DFT results

cubic calcium metagermanate perovskite
functional: GGA-PBEsol
longitudinal speed of sound in a polycrystal: 8.392 km/s
transverse speed of sound in a polycrystal: 4.972 km/s
elastic Debye temperature: 750.0 K
experiment: CaGeO3 (perovskite, Pnma): longitudinal speed of sound = 8.15 km/s (isotropic aggregate value), transverse speed of sound = 4.59 km/s

Sr2SbBr (001) [I41/amd], 10.0 Å film
functional: HISS+SOC
computed smallest direct gap: 1.845 eV

SnSb11 [P3m1]
functional: r²SCAN
density of states within about 0.4 eV of the Fermi level: 0.235 states/eV per atom

YRu4As6P6 [R-3]
functional: SevenNet-l3i5 (machine-learned potential)
volume: 17 Å³ per atom

SrMg6In6 [C2/m], point defect v_Mg⁰ (site 2 of 2), 26-atom cell, from the pure elements
functional: r²SCAN
defect formation energy: 0.7 eV

HfTi3Au4 [Fmm2]
functional: r²SCAN
net moment: 0.5 μB per atom

Mn3Fe2Co3 [Pmm2]
functional: rev-vdW-DF2
remark: doubtful
net moment: 0.2 μB per atom

ZrTi5Sn2 [Pmm2]
functional: PET-OMAD-S (machine-learned potential)
volume: 18 Å³ per atom